DFT results

r²SCAN+D4 run on LiNiPO4 (Pnma) (remark: in its own antiferromagnetic order) finished: total magnetic moment per atom = 0.0 Bohr magnetons per atom